DFT results

| Crystal | System | Method | Remark | ¹⁷O C_Q [MHz] | Asymmetry parameter of the nuclear quadrupole interaction |
|---|---|---|---|---|---|
| amorphous InGaZnO4 of low density (5.53 g/cm³) | O atom (bonded to 3 In and 1 Zn at 2.06 to 2.23 Å), defect-free, quenched sample 4 | r²SCAN | such values missed their lab check; a learned potential made the glass | 4.04 | 0.50 |